{"compound": "CoFe (010)", "space_group": "Cmmm", "system": "film thickness 10.0 Å", "method": "GGA-PBE", "density of states within about 0.2 eV of the Fermi level [states/eV per atom]": 0.981, "spin polarisation near the Fermi level [%]": -66.45, "largest spin moment on one atom [μB]": 2.709}
{"compound": "RuZnB4", "space_group": "Pmm2", "system": "(110) surface, 9.8 Å film", "method": "GGA-PBE", "density of states within about 0.2 eV of the Fermi level [states/eV per atom]": 0.252}
{"compound": "MoP3TaW", "space_group": "P3m1", "method": "r2SCAN meta-GGA", "density of states within about 0.2 eV of the Fermi level [states/eV per atom]": 0.420}
{"compound": "BaNiS2", "space_group": "P4/nmm", "system": "(100) surface, 8.7 Å film", "method": "GGA-PBE", "remark": "doubtful", "density of states within about 0.2 eV of the Fermi level [states/eV per atom]": 0.767}
{"compound": "Si2Sn (110)", "space_group": "I4_1/amd", "system": "film thickness 7.0 Å", "method": "r2SCAN meta-GGA", "density of states within about 0.2 eV of the Fermi level [states/eV per atom]": 0.366}
{"compound": "CNb (11-20)", "space_group": "P6_3/mmc", "system": "film thickness 7.8 Å", "method": "r2SCAN meta-GGA", "density of states within about 0.2 eV of the Fermi level [states/eV per atom]": 0.381}
{"compound": "δ′-NTi2 (110)", "system": "film thickness 7.3 Å", "method": "DFT-LDA", "density of states within about 0.2 eV of the Fermi level [states/eV per atom]": 0.892}
{"compound": "TiW (100)", "space_group": "Cmmm", "system": "film thickness 6.3 Å", "method": "GGA-PBE", "density of states within about 0.2 eV of the Fermi level [states/eV per atom]": 1.699}
{"compound": "NiSi (010)", "space_group": "Pmmn", "system": "film thickness 6.6 Å", "method": "GGA-PBEsol", "density of states within about 0.2 eV of the Fermi level [states/eV per atom]": 0.358}
{"compound": "anti-CdI2-type CTa2 (10-10)", "system": "film thickness 5.4 Å", "method": "rev-vdW-DF2", "density of states within about 0.2 eV of the Fermi level [states/eV per atom]": 0.969}
{"compound": "Ge2IrNiPd2 (001)", "space_group": "P-4m2", "system": "film thickness 12.9 Å", "method": "GGA-PBE", "density of states within about 0.2 eV of the Fermi level [states/eV per atom]": 0.479}
{"compound": "PtSeTe (10-10)", "space_group": "P-3m1", "system": "film thickness 6.8 Å", "method": "r2SCAN meta-GGA", "density of states within about 0.2 eV of the Fermi level [states/eV per atom]": 0.131}
{"compound": "B2 AlPd", "space_group": "Pm-3m", "system": "(110) surface, 6.5 Å film", "method": "GGA-PBE", "density of states within about 0.2 eV of the Fermi level [states/eV per atom]": 0.420}
{"compound": "LiTiO2", "space_group": "I41/amd", "method": "GGA-PBE", "density of states within about 0.2 eV of the Fermi level [states/eV per atom]": 0.316}
{"compound": "Al2Si2Sr (10-11)", "space_group": "P-3m1", "system": "film thickness 9.7 Å", "method": "GGA-PBEsol", "density of states within about 0.2 eV of the Fermi level [states/eV per atom]": 0.065}
{"compound": "Al2CoNi (110)", "space_group": "P4/mmm", "system": "film thickness 6.0 Å", "method": "DFT-LDA", "density of states within about 0.2 eV of the Fermi level [states/eV per atom]": 0.679}
{"compound": "collapsed tetragonal As2CaFe2", "space_group": "I4/mmm", "method": "GGA-PBEsol", "density of states within about 0.2 eV of the Fermi level [states/eV per atom]": 0.484}
{"compound": "CoNi2Si6 (001)", "space_group": "Immm", "system": "film thickness 17.0 Å", "method": "GGA-PBEsol", "density of states within about 0.2 eV of the Fermi level [states/eV per atom]": 0.161}
{"compound": "Al2Cd (100)", "space_group": "I4/mmm", "system": "film thickness 10.6 Å", "method": "GGA-PBE", "density of states within about 0.2 eV of the Fermi level [states/eV per atom]": 0.389}
{"compound": "Ag7Ca2 (001)", "space_group": "Cmcm", "system": "film thickness 21.4 Å", "method": "SCAN", "density of states within about 0.2 eV of the Fermi level [states/eV per atom]": 0.392}
{"compound": "GeSiCSn", "space_group": "R3m", "system": "(11-20) surface, 5.7 Å film", "method": "GGA-PBEsol", "density of states within about 0.2 eV of the Fermi level [states/eV per atom]": 0.480}
{"compound": "Si2Zr (001)", "space_group": "Cmcm", "system": "film thickness 9.1 Å", "method": "r2SCAN meta-GGA", "density of states within about 0.2 eV of the Fermi level [states/eV per atom]": 0.361}
{"compound": "CrMoSi2", "space_group": "P2_1", "method": "DFT-LDA", "density of states within about 0.2 eV of the Fermi level [states/eV per atom]": 0.892}
{"compound": "ThCr2Si2-type As2BaRh2 (101)", "system": "film thickness 3.8 Å", "method": "r2SCAN meta-GGA", "density of states within about 0.2 eV of the Fermi level [states/eV per atom]": 1.080}